compound  symmetry  system  theory  remark  result
TaC  Fm3̄m  Sb dissolved, chemical potentials bounded by the elemental phases or spontaneous vacancy formation, competing compounds not considered  DFT (r2SCAN)  this method missed its lab check  equilibrium activation energy for diffusion by the Ta vacancy mechanism, relative to its most stable site (Ta-rich limit) 7.67 eV; equilibrium activation energy Q for diffusion via Ta vacancies in the C-rich limit, measured from its lowest-energy site 7.04 eV
Ta₂N  P3̄1m  Fe dissolved, chemical potentials bounded by the elemental phases or spontaneous vacancy formation, competing compounds not considered  DFT (r2SCAN)  this method missed its lab check  equilibrium activation energy for diffusion by the Ta vacancy mechanism, relative to its most stable site (Ta-rich limit) 5.52 eV; equilibrium activation energy Q for diffusion via Ta vacancies in the N-rich limit, measured from its lowest-energy site 3.97 eV